Simulation summary

At the r2SCAN+rVV10 level, a Ga atom (in C2H5Ga; bonded to C, and to 4 O of the surface) of the adsorbed product of the step O-H* + O-GaEt2* → (O)2GaEt* + C2H6 (earlier: GaEt3 binds at O-H and loses Et as C2H6) on OH-terminated β-Ga₂O₃(010) with 5.8 terminal and 5.8 bridging hydroxyls per nm² (at a coverage of 0.73/nm²) (remark: the product may have lower forms) shows a bond length Ga-C of 1.96 Å, a shortest bond length Ga-O (to the surface) of 1.96 Å, a longest bond length Ga-O (to the surface) of 2.02 Å and a height above the adsorbate-free surface's top heavy atom of -0.3 Å.